DFT results

beta-Ga₂O₃ (C2/m, No. 12), Sn_{Ga}–Ca_{Ga} pair, charge +1, spin 1/2, on the Ga site with 6 O at a mean 2.00 Å and the Ga site with 6 O at a mean 2.00 Å, about C1 symmetry, nucleus: Ga with 4 O at 1.81 to 1.90 Å, 1.9 Å from the atom with the most spin by HSE => ⁶⁹Ga quadrupolar coupling constant C_Q 36.4 MHz, asymmetry of the EFG tensor 0.21, local spin population from Voronoi analysis -0.005 electrons, s-orbital spin population in the atom's PAW sphere -0.004 electrons, site-projected net spin of p character (PAW sphere) -0.009 electrons, N_d↑ − N_d↓ in the atom's PAW sphere 0.005 electrons
hexagonal GaN, V_{Ga}–Sn_{Ga} pair, charge 0, spin 1, about Cs symmetry, nucleus: Ga with 4 N at 1.92 to 1.96 Å, 1.92 Å from the atom with the most spin, mean of 2 alike by PBEsol on HSE06 geometries => ⁶⁹Ga quadrupolar coupling constant C_Q 11.0 MHz, local spin population from Voronoi analysis -0.002 electrons